r2SCAN gives MoSTe (P63mc) (remark: doubtful: it includes the strain energy of another functional's geometry) a ΔE_f of -0.59 eV per atom.